{"compound": "LiSrCuCl3F3", "space_group": "P1, triclinic", "method": "TM", "remark": "not the ground state; doubtful: it includes the strain energy of another functional's geometry", "energy of mixing ΔE_mix (reference states: LiSrCuF6 and LiSrCuCl6, both in space group P312) [meV atom⁻¹]": -11.55}
{"compound": "LiSrCuCl5F", "space_group": "P1, triclinic", "method": "TM", "remark": "doubtful: it includes the strain energy of another functional's geometry", "energy of mixing ΔE_mix (reference states: LiSrCuF6 and LiSrCuCl6, both in space group P312) [meV atom⁻¹]": -17.29}